Simulation summary

Task: estimate the LDA result for ZrNbMo₂Cr₄C₄ [I4mm] (remark: doubtful: it includes the strain energy of another functional's geometry).
Answer: energy of mixing from NbMoCr2C2 and ZrMoCr2C2 in the P4mm structure -1.219 meV/atom